compound & symmetry & system & method & density of states within about 0.4 eV of the Fermi level [states/eV per atom] & spin polarisation near the Fermi level [%] & largest spin moment on one atom [μB] \\
\hline
hexagonal VSSe & P6$_3$mc, hexagonal & $\mathrm{Cl_{S}}$ defect, 1 in every 8 substituted & PBE+D3(BJ) & 0.611 & -7.78 & 0.680 \\